compound & space group & case & method & remark & result \\
\hline
β-Si3N4 & P63/m & interstitial O, in the lowest-energy configuration along its migration path & DFT (r2SCAN) & not checked against measurements & P_min (q = 0), lowest principal value of the elastic dipole tensor Pij (P > 0 for expansion) -1.5 eV; intermediate eigenvalue of the elastic dipole tensor in charge state 0 (positive for lattice expansion) 5.8 eV; largest principal value of the elastic dipole tensor in charge state 0 (positive for lattice expansion) 8.1 eV \\
bare Mo(110) surface & - & tricarbonyl(cycloheptatriene)molybdenum adsorbed on a full inhibitor layer of 3-hexyne (bound by hexyne → C6H9* + ½ H2; 3.3 per nm²), lateral cell area: 1.54 nm² & rev-vdW-DF2//r2SCAN+rVV10 & not checked against measurements & molecular adsorption energy (negative if bound) -0.58 eV \\
aqueous cleavage of the Si-O bond of Si(OH)3-OCH3 (a cluster model of deposited SiO2) by HF & - & 3 extra explicit H2O, [etchant] = 1 M, associative pathway & DLPNO-CCSD(T)/CBS//B3LYP-D4 plus ωB97M-V/SMD solvation & this method missed its lab check & G(product complex) − G(separated reactants) at 25 °C -5.6 kJ/mol \\
N-Ga3 dangling bond near the polar Al0.25Ga0.75N/Si3N4 interfaces & - & at a depth of 1.0 Å in Al0.25Ga0.75N, measured from interface 2 between its N face (000-1) and Si3N4 & TASK & one site in one model; the same calculation in HSE06 failed its lab check on Si and SiC & Et − Ev (0/-1), Al0.25Ga0.75N 1.12 eV \\
Si(100)-(2×1) with 0.5 ML OH and 0.5 ML H (one of each on every dimer, OH all on one side of the row) & - & band of the Mo-Cl stretch of Cl bonded to Mo (mixed with the skeletal bend at Mo bonded to Cl and three O; one mode per cell) at the reacting site after the step O-H* + MoO2Cl2 → O-MoO2Cl* + HCl, lateral cell size 1.2 nm² & r2SCAN+rVV10 & the product may have lower forms & d_avg of the bonds involved in the stretching mode 2.284 Å; longitudinal interatomic force constant (Cartesian IFC) of the bond 14.5 eV/Å²; share of the assigned vibration in the band 63 % \\
amorphous phase of InGaZnO4 (3 K/ps quench) & - & O atom (bonded to 3 In and 1 Ga; 3.84 Å from the defect) at an O vacancy (charge 0; the missing O was bonded to 3 In; nearest metals In at 1.7 Å, In at 2.1 Å, In at 2.4 Å, Ga at 2.9 Å and Ga at 3.5 Å) & LAK on r2SCAN geometries & such values missed their lab check; a learned potential made the glass & ¹⁷O quadrupole coupling C_Q (eQV_zz/h) 1.64 MHz \\
tetragonal LaSi2 & I41/amd & native Si interstitial & DFT (PBEsol) & the same calculation in r2SCAN missed its lab check on diffusion in compounds; a lower path may exist & migration barrier perpendicular to the c axis 0.62 eV; Q⊥c (formation plus migration), stoichiometric crystal at 300 °C 2.91 eV; Em along c 1.11 eV; activation energy for diffusion along c (formation + migration), stoichiometric crystal at 300 °C 3.40 eV \\
a 4-atom Ni cluster on bare α-Al2O3(0001) & - & lowest form found, unreacted with the surface & rev-vdW-DF2 & the same calculation in r2SCAN+rVV10 missed its lab check; the flat form isn't level & −E_form per atom of the adsorbed cluster, relative to isolated adatoms (positive = stable) 1.40 eV; binding energy of one atom to the rest of the adsorbed cluster, relative to an isolated adatom (positive if bound) 2.07 eV; E_f/atom, referenced to the bulk metal 1.71 eV; energy cost of dividing into two surface-bound clusters with 2 and 2 atoms 1.65 eV \\
amorphous mixed oxide of indium, gallium and zinc in the atomic proportions 1:1:2 & - & Zn atom (bonded to 5 O; to 4 O without the defect; 2.55 Å from the defect) at interstitial H (charge -1; as a hydroxyl; nearest metals Zn at 2.5 Å, Zn at 2.6 Å, Ga at 2.9 Å, In at 3.4 Å and Ga at 3.5 Å) & DFT (r2SCAN) & not checked against measurements; a learned potential made the glass; metals trap two of the electrons, and in HSE06 such forms are almost never as stable as charge +1; without the cell's charged background, about 0.2 eV higher per unit of positive charge; with the core hole its sign may differ & Zn 1s binding energy shift in the initial-state approximation, relative to the Zn mean in the pristine film 0.26 eV; defect-induced initial-state shift in the Zn 1s binding energy of the same atom -0.37 eV \\
SnO2 (P42/mnm) doped on the Sn site at an atomic ratio Ta/(Ta+Sn) of 4.17% (1.1×10²¹ cm⁻³) & - & neutral dopants in a periodic supercell, undoped r2SCAN lattice parameters, without SOC & LAK on r2SCAN geometries & the same calculation in HSE06 missed its lab check & calculated Eg(charged) − Eg(neutral) for the undoped host with as many extra electrons in jellium -0.002 eV; optical gap widening in a charged cell of the undoped host with as many extra electrons and a uniform positive background 1.446 eV; m*_opt (undoped host + jellium, same electron concentration) 0.407 m0; unscreened ωp of the jellium-compensated pristine host at equal electron concentration 1.97 eV \\
amorphous indium zinc oxide with an atomic In:Zn ratio of 1:3 & - & In atom (bonded to 5 O at 2.07 to 2.39 Å), defect-free, melt-quenched sample 2 & r2SCAN with semicore states & such values missed their lab check, which had only other elements; a learned potential made the glass & ¹¹⁵In C_Q 339 MHz \\
polar Pca2₁ ZrO2 with cation-site fractions of 6.25% In and 6.25% Ta & - & zero pressure, one Zr28In2Ta2O64 SQS & r2SCAN+rVV10 & - & volume per cation site 33.80 Å^3; mean anion polar displacement (fluorite reference) 0.285 Å \\
amorphous SiO2 with 4.1 OH/nm² & - & reaction O-H* + Hf(OiPr)4 → O-Hf(OiPr)3* + iPrOH (Hf(OiPr)4 = tetraisopropoxohafnium) at a full inhibitor layer of bis(dimethylamino)dimethylsilane (bound by SiMe2(NMe2)2 + H* → SiC4H12N* + C2H7N; 2.1 per nm²), lateral cell area: 1.45 nm² & ωB97M-V//r2SCAN+rVV10 & not checked against measurements; one patch of a glass that a learned potential made; the slab has a lower form & energy of the adsorbed products relative to the separated reactants -1.28 eV \\
YFCl2⁻(g) → YFCl(g) + Cl⁻(g) & - & - & ωB97M-V//ωB97X-D3(BJ) & not checked against measurements & dissociation energy (T = 0 K) 3.01 eV \\
gas-phase dissociative ionization e⁻ + GeMeI2 → GeMeI + I⁺ + 2 e⁻ & - & - & r2SCAN-D4//ωB97X-D3(BJ) & not checked against measurements & thermochemical reaction threshold ΔE(0 K) 12.07 eV \\
decomposition of adsorbed SiH3CH3 to adsorbed CH3 and adsorbed SiH3 on the Cu(111) surface & - & - & r2SCAN+rVV10//rev-vdW-DF2 & the same calculation in rev-vdW-DF2 missed its lab check; a lower path, on which other bonds change too, may exist & activation barrier relative to the adsorbed reactant 1.60 eV; energy of the activated complex relative to the reactant in the gas phase 0.85 eV \\